Simulation summary

Task: estimate the PBEsol result for the (101) surface of Y5RhPd4 (P4/mmm) (6.8 Å film).
Answer: density of states within about 0.2 eV of the Fermi level 0.676 states/eV per atom

Q: What does PBEsol give for a niobium dopant on a titanium site (Nb(Ti)) (site 2 of 4) in Ti₄Cu₃Al (P4mm) (1 out of 16)?
A: The density of states within about 0.4 eV of the Fermi level is 0.614 states/eV per atom.

Task: estimate the PBEsol result for CsO₄Br(001) (I4₁/amd) (7.4 Å slab).
Answer: surface energy 0.08 J/m2

Q: What does HSE06 give for the (010) surface of Hf2O (Pnnm) (8.5 Å film)?
A: The work function is 3.96 eV.

Q: What does r²SCAN+SOC give for ScTaRuIr (F4̄3m)?
A: The density of states within about 0.4 eV of the Fermi level is 0.788 states/eV per atom.

Q: What does LDA give for CaCu₄Zn₄(101) (I4/m) (3.8 Å slab) (remark: doubtful)?
A: The density of states within about 0.2 eV of the Fermi level is 0.264 states/eV per atom.

Q: What does AM05 give for caesium hexachloroosmate (Cs₂OsCl₆) (Fm3̄m) (remark: doubtful: it includes the strain energy of another functional's geometry)?
A: The formation energy is -1.37 eV/atom.

Q: What does HSE06 give for the (10-10) surface of SrPdIn (P-62m) (19.6 Å film) (remark: doubtful: it includes the strain energy of another functional's geometry)?
A: The surface energy is 0.73 J/m2.

Q: What does r²SCAN+D3(BJ) give for a phosphorus dopant on a selenium site (P(Se)) (site 3 of 3) in CdZn₂Se₃ (Cc) (1 out of 18) (remark: doubtful: it includes the strain energy of another functional's geometry)?
A: The substitution energy is 2.28 eV.

Task: estimate the mBEEF result for Pt5Al (P4/mmm).
Answer: density of states within about 0.4 eV of the Fermi level 0.962 states/eV per atom

Q: What does HSE06 give for TaPd₂(010) (Immm) (3.8 Å slab)?
A: The work function is 5.14 eV.

Task: estimate the r²SCAN+rVV10+SOC result for Ru₂PtCuAl₂(110) (P4/mmm) (6.4 Å slab).
Answer: work function 4.94 eV